According to ensemble Monte Carlo (on r2SCAN's valleys corrected by HSE06), GaAlN2 (P3m1) (bands: hse06, direction: fastest, kelvin: 300, field: 100, length: 50) has an average electron velocity over the first 50 nm at 100 kV/cm of 1.92 10⁷ cm/s and an electron mobility parallel to the electric field (Monte Carlo) of 1500 cm2/V·s.
According to ensemble Monte Carlo (on r2SCAN's valleys corrected by HSE06, with an input set by hand), Ag$_{2}$MgS$_{4}$Si (#121) (bands: hse06, direction: fastest, kelvin: 300, field: 100, length: 50, mass: 0.28) (remark: with an input chosen by hand) has an average electron velocity over the first 50 nm at 100 kV/cm of 1.41 10⁷ cm/s and an electron mobility parallel to the electric field (Monte Carlo) of 270 cm2/V·s.
According to ensemble Monte Carlo (on r2SCAN's valleys corrected by HSE06, with an input set by hand), Mg2Al2Se5 (P-3m1) (bands: hse06, direction: fastest, kelvin: 300, field: 100, length: 50, height: 0.59) (remark: with an input chosen by hand) has an average electron velocity over the first 50 nm at 100 kV/cm of 1.94 10⁷ cm/s and an electron mobility parallel to the electric field (Monte Carlo) of 410 cm2/V·s.
According to ensemble Monte Carlo (on r2SCAN's valleys corrected by HSE06, with an input set by hand), AlGaS$_{3}$ (#9) (bands: hse06, direction: fastest, kelvin: 300, field: 100, length: 50, height: 0.35) (remark: with an input chosen by hand) has an average electron velocity over the first 50 nm at 100 kV/cm of 1.13 10⁷ cm/s and an electron mobility parallel to the electric field (Monte Carlo) of 180 cm2/V·s.
At the ensemble Monte Carlo (on r2SCAN's valleys corrected by HSE06) level, InGeS3 (P-31m) shows an average electron velocity over the first 50 nm at 100 kV/cm of 1.99 10⁷ cm/s and an electron drift velocity at 100 kV/cm of 1.15 10⁷ cm/s.
At the ensemble Monte Carlo (on r2SCAN's valleys corrected by HSE06, with an input set by hand) level, CdZn3S4 (P-43m) (bands: hse06, direction: fastest, kelvin: 300, field: 100, length: 50, height: 0.54) (remark: with an input chosen by hand) shows an average electron velocity over the first 50 nm at 100 kV/cm of 2.16 10⁷ cm/s and an electron mobility parallel to the electric field (Monte Carlo) of 490 cm2/V·s.
At the Monte Carlo on r2SCAN's valleys level, InS$_{3}$Si (#162) (bands: r2scan, direction: fastest, kelvin: 300, field: 100, length: 50) shows an average electron velocity over the first 50 nm at 100 kV/cm of 1.42 10⁷ cm/s and an electron mobility parallel to the electric field (Monte Carlo) of 250 cm2/V·s.
According to ensemble Monte Carlo (on r2SCAN's valleys corrected by HSE06), CaCdSe2 (P-4m2) has an average electron velocity over the first 50 nm at 100 kV/cm of 1.79 10⁷ cm/s and an electron drift velocity at 100 kV/cm of 1.19 10⁷ cm/s.